First-principles data

Calculations on the reaction O-H* + Ru(tmm)(CO)3 → O-Ru(CO)3(tmm·H)* (Ru(tmm)(CO)3 = tricarbonyl(trimethylenemethane)ruthenium) at a full inhibitor layer of butyl(dimethylamino)dimethylsilane (bound by SiMe2(nBu)(NMe2) + H* → SiC6H15* + C2H7N; 2.1 per nm²), less one molecule per cell, on amorphous SiO2 with 4.1 OH/nm² (in-plane cell area 1.45 nm², pressure of the gas 10 Pa) with transition-state theory on r2SCAN+rVV10 (remark: not checked against measurements; from a constrained structure, not a true saddle; one patch of a glass that a learned potential made; the product can fall back, so it assumes a further step that takes 1 s; the slab has a lower form; with estimated vibrations) yield a log10 of the net turnover frequency in s⁻¹ at 150 °C, neglecting competing reactions of -9.2, a log10 of the net turnover frequency in s⁻¹ at 250 °C, neglecting competing reactions of -9.2 and a log10 of the net turnover frequency in s⁻¹ at 350 °C, neglecting competing reactions of -10.0.

With transition-state theory on optB88-vdW//r2SCAN+rVV10, we obtain for the reaction O-H* + TiCl4 → O-TiCl3* + HCl on amorphous HfO2 with 6.7 OH/nm² (in-plane cell area 1.19 nm², pressure of the gas 10 Pa) (remark: r2SCAN+rVV10 missed its lab check on sticking probabilities; includes a surface proton's move; one patch of a glass that a learned potential made; the adsorbed molecule has a nearly broken bond) a log10 of the net turnover frequency in s⁻¹ at 150 °C, neglecting competing reactions of 4.2, a log10 of the net turnover frequency in s⁻¹ at 250 °C, neglecting competing reactions of 4.2, a log10 of the net turnover frequency in s⁻¹ at 350 °C, neglecting competing reactions of 4.2 and a log10 of the net turnover frequency in s⁻¹ at 450 °C, neglecting competing reactions of 4.2.

Calculations on the reaction Hf(NMe2)4 → C8H23HfN4* + H* (by C-H scission; Hf(NMe2)4 = tetrakis(dimethylamido)hafnium) at a full inhibitor layer of iodoethane (bound by EtI → C2H4* + I* + ½ H2; 2.5 per nm²), less one molecule per cell, on bare Ru(0001) slab (in-plane cell area 1.57 nm², pressure of the gas 10 Pa) with transition-state theory on r2SCAN+rVV10 (remark: not checked against measurements; assumes that the H is carried off; no path to this product was searched; the inhibitors move aside, over an unknown barrier; with estimated vibrations) yield a log10 of the net turnover frequency in s⁻¹ at 150 °C, neglecting competing reactions of 3.4, a log10 of the net turnover frequency in s⁻¹ at 250 °C, neglecting competing reactions of 1.5 and a log10 of the net turnover frequency in s⁻¹ at 350 °C, neglecting competing reactions of 0.2.

Calculations on the reaction N-H* + Ru(EtCp)2 → N-Ru(EtCp)* + EtCpH (Ru(EtCp)2 = bis(ethylcyclopentadienyl)ruthenium) at a full inhibitor layer of benzoic acid (bound by PhCOOH + NH2* → C7H5O2* + NH3; 4.3 per nm²), less one molecule per cell, on a-Si3N4 with 4.3 NH2/nm² and 4.3 NH/nm² (in-plane cell area 1.16 nm², pressure of the gas 10 Pa) with transition-state theory on HSE06-D3(BJ)//r2SCAN+rVV10 (remark: not checked against measurements; from a constrained structure, not a true saddle; its edge-sharing tetrahedra may be unusually reactive; one patch of a glass that a learned potential made; the final products' energy is unknown; the slab has a lower form; with estimated vibrations) yield a log10 of the net turnover frequency in s⁻¹ at 150 °C, neglecting competing reactions of -59.1, a log10 of the net turnover frequency in s⁻¹ at 250 °C, neglecting competing reactions of -48.1 and a log10 of the net turnover frequency in s⁻¹ at 350 °C, neglecting competing reactions of -40.6.

With transition-state theory on HSE06-D3(BJ)//r2SCAN+rVV10, we obtain for the reaction benzotriazole → C6H4N3* + H* (by N-H scission) on amorphous Al2O3 with 7.2 OH/nm² (in-plane cell area 1.11 nm², pressure of the gas 10 Pa) (remark: r2SCAN+rVV10 missed its lab check on sticking probabilities; a higher saddle may lie on the way; includes a surface proton's move; one patch of a glass that a learned potential made; other bonds change too; the product can fall back, so it assumes a further step that takes 1 s; the slab has a lower form; with estimated vibrations) a log10 of the net turnover frequency in s⁻¹ at 150 °C, neglecting competing reactions of -5.3, a log10 of the net turnover frequency in s⁻¹ at 250 °C, neglecting competing reactions of -4.8, a log10 of the net turnover frequency in s⁻¹ at 350 °C, neglecting competing reactions of -6.3 and a log10 of the net turnover frequency in s⁻¹ at 450 °C, neglecting competing reactions of -7.5.

With transition-state theory on ωB97M-V//r2SCAN+rVV10, we obtain for the reaction O-H* + MoO2Cl2 → O-MoO2Cl* + HCl on hydroxylated (-111) surface of monoclinic ZrO2, with 4.5 bridging OH groups per nm² (in-plane cell area 1.33 nm², pressure of the gas 10 Pa) (remark: r2SCAN+rVV10 missed its lab check on sticking probabilities; a higher saddle may lie on the way; includes a rearrangement of the surface; the saddle covers only part of the step) a log10 of the net turnover frequency in s⁻¹ at 150 °C, neglecting competing reactions of 4.2, a log10 of the net turnover frequency in s⁻¹ at 250 °C, neglecting competing reactions of 4.2, a log10 of the net turnover frequency in s⁻¹ at 350 °C, neglecting competing reactions of 4.2 and a log10 of the net turnover frequency in s⁻¹ at 450 °C, neglecting competing reactions of 4.1.

With transition-state theory on optB88-vdW//r2SCAN+rVV10, we obtain for the reaction HfCp2Cl2 → Hf(C5H5)2Cl* + Cl* (HfCp2Cl2 = dichlorobis(cyclopentadienyl)hafnium) at a full inhibitor layer of bis(dimethylamino)dimethylsilane (bound by SiMe2(NMe2)2 → SiC4H12N* + C2H6N*; 1.3 per nm²) on bare W(110) slab (in-plane cell area 1.48 nm², pressure of the gas 10 Pa) (remark: not checked against measurements; a product has no bond to the surface, and might desorb; its electronic state is in doubt; the inhibitors move aside, over an unknown barrier; the product can fall back, so it assumes a further step that takes 1 s; with estimated vibrations) a log10 of the net turnover frequency in s⁻¹ at 150 °C, neglecting competing reactions of -19.6, a log10 of the net turnover frequency in s⁻¹ at 250 °C, neglecting competing reactions of -18.7 and a log10 of the net turnover frequency in s⁻¹ at 350 °C, neglecting competing reactions of -18.1.

Calculations on the reaction Mo(PhEt)2 → Mo(PhEt)* + PhEt* (Mo(PhEt)2 = bis(ethylbenzene)molybdenum) at a full inhibitor layer of butanal (bound by butanal → C4H7O* + ½ H2; 5.6 per nm²) on clean TiN (100) facet (in-plane cell area 1.78 nm², pressure of the gas 10 Pa) with transition-state theory on r2SCAN+rVV10 (remark: not checked against measurements; a structure isn't fully relaxed; a surface atom is drawn up, over an unknown barrier; from a constrained structure, not a true saddle; its electronic state is in doubt; the final products' energy is unknown; the inhibitors move aside, over an unknown barrier; with estimated vibrations) yield a log10 of the net turnover frequency in s⁻¹ at 150 °C, neglecting competing reactions of -88.5, a log10 of the net turnover frequency in s⁻¹ at 250 °C, neglecting competing reactions of -71.9 and a log10 of the net turnover frequency in s⁻¹ at 350 °C, neglecting competing reactions of -60.7.